compound; space group; case; method; remark; result
an extra Ni atom in phosphosilicate glass with one P to eight Si; -; charge +1, mean over cells; r2SCAN meta-GGA; the glass is a bond-switching model; "Q_Bader(Ni) at the saddle point of the migration path 0.79 e; net spin moment at the migration saddle point 1 μ_B; nearest-neighbour distance of Ni at the migration saddle point 1.99 Å; glass strain energy at the top of the migration barrier 0.87 eV"
V_O–N complex near the a-HfO2/a-InGaZn4O7 interface; -; 1.0 Å into the a-HfO2 from interface 1; HISS; "one site in one model; shallow levels aren't counted; includes a wider rearrangement of the stack; a more oxidized form may be more stable"; q(E_F = E_VBM), a-InGaZn4O7 5 e
the reaction ZrF* + H* → Zr* + HF* on Si-terminated ZrSi2(021) (axes c < a < b); -; -; RPBE//rev-vdW-DF2; this method puts whole depositions too far uphill; reaction energy at infinite separation of the adsorbed species 2.54 eV
HCOOH* → CHOH* + O* on Ru(0001) at an hfac precoverage of 1.3 nm⁻²; -; 1.59 nm² cell, hfac: hexafluoroacetylacetonate; rev-vdW-DF2; -; "breaking O-C bond distance at the TS 1.83 Å; rigid-slab imaginary frequency at the first-order saddle point, given as a positive number 257 cm⁻¹; total net Bader charge of the adsorbed species in the TS geometry -0.51 e; ZPE correction to E_a,fwd -0.06 eV"
cubic Sc2O3; Ia-3; Cl migration by the interstitial mechanism, path: the lowest for long-range travel, charge +1; DFT (PBEsol); not checked against measurements; migration energy barrier 1.61 eV
the first transition state in the aqueous cleavage of the Si-N bond of Si(NH2)3-NH2 (a cluster model of silicon nitride) by HF; -; "6 further explicit waters, etchant at 1 mol/L, associative path; at this point: Si-F forms"; ωB97M-V/SMD//B3LYP-D4; -; "Wiberg bond order (WBO) of the silicon–nitrogen bond to the leaving group 0.56; IAO net charge q(Si) of the central atom 1.76 e; leaving-nitrogen IAO charge -0.78 e; Si-F Wiberg bond order (forming bond) 0.15"
one Al adatom at the A step of Zn(0001), the step with a square microfacet; -; -; transition-state theory on r²SCAN+rVV10; "this method missed its lab check on barriers; the search for paths was incomplete; the adatom is metastable, as it's lower once it enters or rearranges the surface; a saddle lies slightly off the traced path; only a scale, as the barrier is under 3 kT"; hop-over (roll-over) step-descent rate per path at 400 °C 1.9e+11 s⁻¹
near-surface diffusion of O away from the bulk in Al/Rh-terminated RhAl(110); -; areal density 1.3 O atoms/nm², from the strongest binding site no more than 2.15 Å below the surface to the strongest one on it; RPBE on rescaled rev-vdW-DF2 geometries; not checked against measurements; overall activation energy (no ZPE) 0.10 eV